Calculated properties

crystal  space group  case  theory  calculated electronic band gap [eV]
antifluorite dilithium sulfide  Fm$\bar{3}$m  (110) slab, 8.0 Å thick film  WC  3.61
orthorhombic intermetallic MgRuIn$_{2}$  Cmcm  -  HSE06  0.00
orthorhombic Al2 Ga1 Hf3 Ni1 Pd2  Amm2  (010) slab, 6.1 Å thick film  HSE06  0.00
LuNi  -  (010) film, about 8 Å thick, with Sc for the outermost Lu  PBEsol  0.00